First-principles data

When a sheet of BiSbTe3 (space group P2/m) (1 layer) is calculated with r2SCAN+rVV10+SOC (remark: doubtful: it includes the strain energy of another functional's geometry), the formation energy is -0.09 eV/atom.

We ran DFT (PBE) on ordered GaP0.5Sb0.5 (space group P3m1) (remark: doubtful: it includes the strain energy of another functional's geometry) and found that its formation energy is -0.18 eV/atom.

We ran DFT (PBE) on Sr2CaMgF8 (space group I4/mmm) and found that its formation energy is -3.74 eV/atom.

When CrMnTe2 (space group P-3m1) is calculated with MACE-MPA-0 (machine-learned potential) (remark: doubtful: it relaxed to a cell whose proportions differ from the given one's by over 8%), the formation energy is -0.11 eV/atom.